Within r2SCAN meta-GGA, the (001) surface of LaPt [Cmcm] (ending in half a plane of LaPt over LaPt) is found to have a direction-averaged surface stress (tensile positive) of 0.9 N/m.
Within r2SCAN meta-GGA, the (01-12) surface plane of rhombohedral Ag2Sr3 [R-3] (top layer half a plane of Sr, then Sr and Ag) is found to have a direction-averaged surface stress (tensile positive) of 0.4 N/m.
The (100) surface plane of monoclinic Bi2Pd2Ba [P2_1/m] (top layer Bi, then BaPdBi) was studied in r2SCAN+rVV10, where its direction-averaged surface stress (tensile positive) equals 1.3 N/m.
The (010) surface of Ti5MoC6 [C2/m] (ending in Ti2C2 over TiMoC2) was studied in r2SCAN meta-GGA, where its direction-averaged surface stress (tensile positive) equals 0.1 N/m.
Within r2SCAN meta-GGA, the (10-1) surface plane of monoclinic Pt2LaGe2 [P2_1/c] (top layer half a plane of Pt, then Pt, LaGe, Ge, Ge, LaGe, Pt, 2 Pt and Pt) is found to have a direction-averaged surface stress (tensile positive) of 0.7 N/m.
The (010) surface plane of orthorhombic Ga3Ir2NiZr2Hf [Amm2] (top layer Zr, then Ir) was studied in r2SCAN meta-GGA, where its direction-averaged surface stress (tensile positive) equals 1.9 N/m.
The (021) surface plane of orthorhombic Ba5Si2N6 [P2_12_12_1] (top layer 2 Ba, then Ba, N, N and 2 Ba) was studied in r2SCAN meta-GGA, where its direction-averaged surface stress (tensile positive) equals 1.2 N/m.
The (331) surface plane of antifluorite dilithium selenide (top layer Li, then Se) was studied in r2SCAN meta-GGA, where its direction-averaged surface stress (tensile positive) equals 0.1 N/m.
The (010) surface plane of monoclinic Ag2TeO3 (silver(I) tellurite) [P2_1/c] (top layer O, then Ag) was studied in r2SCAN meta-GGA, where its direction-averaged surface stress (tensile positive) equals 0.4 N/m.
Within r2SCAN meta-GGA, the (001) surface of Co3Ga2Ge2 [Immm] (ending in half a plane of Co over Ga) is found to have a direction-averaged surface stress (tensile positive) of 0.5 N/m.
The (211) surface plane of orthorhombic NiErB4 [Pbam] (top layer NiErB4, then NiErB4) was studied in r2SCAN meta-GGA, where its direction-averaged surface stress (tensile positive) equals 2.6 N/m.
The (01-11) surface plane of trigonal Cu2Rh [P-3m1] (top layer Cu2Rh, then Cu2Rh) was studied in r2SCAN meta-GGA, where its direction-averaged surface stress (tensile positive) equals 2.2 N/m.
The (100) surface plane of tetragonal FeW2B2 [P4/mbm] (top layer half a plane of Fe, then B) was studied in r2SCAN meta-GGA, where its direction-averaged surface stress (tensile positive) equals 3.4 N/m.
Within r2SCAN meta-GGA, the (110) surface of ZnSe2O5 [Pbcn] (ending in O over Zn) is found to have a direction-averaged surface stress (tensile positive) of 0.6 N/m.
Within r2SCAN meta-GGA, the (111) surface plane of monoclinic TaScCa2N4 [P2/m] (top layer 2 N, then Ca2ScTa) is found to have a direction-averaged surface stress (tensile positive) of 1.8 N/m.
Within r2SCAN meta-GGA, the (10-10) surface plane of hexagonal SnIrZr [P-62m] (top layer Zr, then Ir) is found to have a direction-averaged surface stress (tensile positive) of 1.7 N/m.
The (101) surface plane of tetragonal Ti2Ba3S7 [I4/mmm] (top layer half a plane of Ba, then S) was studied in r2SCAN meta-GGA, where its direction-averaged surface stress (tensile positive) equals 0.5 N/m.
The (107) surface of Ni2Pd5 [I4/mmm] (ending in NiPd2 over Pd) was studied in r2SCAN meta-GGA, where its direction-averaged surface stress (tensile positive) equals 2.2 N/m.
The (100) surface of SrVN2 [P21/c] (ending in Sr over N) was studied in r2SCAN meta-GGA, where its direction-averaged surface stress (tensile positive) equals 0.5 N/m.
Within r2SCAN meta-GGA, the (0001) surface plane of rhombohedral Al6AuY2Si4 [R-3m] (top layer Al, then Si) is found to have a direction-averaged surface stress (tensile positive) of 1.6 N/m.
The (21-30) surface of wurtzite MgTe [P63mc] (ending in MgTe over MgTe) was studied in r2SCAN+rVV10, where its direction-averaged surface stress (tensile positive) equals 0.2 N/m.
Within r2SCAN+rVV10, the (100) surface plane of monoclinic Bi4Te5Se [C2/m] (top layer BiTe2, then Bi) is found to have a direction-averaged surface stress (tensile positive) of -0.1 N/m.
The (010) surface plane of orthorhombic AlScGe [Cmcm] (top layer half a plane of Al, then Ge) was studied in r2SCAN meta-GGA, where its direction-averaged surface stress (tensile positive) equals 0.6 N/m.
The (010) surface of BaPdSi2 [Pmmn] (ending in Si over BaPd) was studied in r2SCAN meta-GGA, where its direction-averaged surface stress (tensile positive) equals 0.1 N/m.
Within r2SCAN meta-GGA, the (01-12) surface plane of NASICON-type Ti2P3O12 (top layer O, then PO2) is found to have a direction-averaged surface stress (tensile positive) of 0.9 N/m.
The (101) surface plane of alpha-pentatantalum trisilicide (top layer Ta, then Si) was studied in r2SCAN meta-GGA, where its direction-averaged surface stress (tensile positive) equals 1.1 N/m.
The (410) surface plane of orthorhombic MgSrSi2 [Pnma] (top layer Si, then Si and 2 Si) was studied in r2SCAN meta-GGA, where its direction-averaged surface stress (tensile positive) equals 1.0 N/m.
The (111) surface plane of cubic Sr2BaO [Fd-3m] (top layer half a plane of Sr, then Ba) was studied in r2SCAN+rVV10, where its direction-averaged surface stress (tensile positive) equals 0.1 N/m.
Within r2SCAN+rVV10, the (11-20) surface plane of rhombohedral Ge4Te3Se [R3m] (top layer half a plane of Te, then Ge) is found to have a direction-averaged surface stress (tensile positive) of 0.1 N/m.
Within r2SCAN meta-GGA, the (0001) surface plane of trigonal Zr6O [P-31m] (top layer half a plane of O, then 3 Zr) is found to have a direction-averaged surface stress (tensile positive) of 1.0 N/m.
The (111) surface plane of orthorhombic ReUC2 [Pnma] (top layer C (out of UC), then U, Re, C, Re, U (out of UC) and 4 C) was studied in r2SCAN meta-GGA, where its direction-averaged surface stress (tensile positive) equals 2.2 N/m.
Within r2SCAN meta-GGA, the (010) surface plane of wurtz-stannite FeCu2SiS4 (top layer Cu2S2, then SiS) is found to have a direction-averaged surface stress (tensile positive) of 0.2 N/m.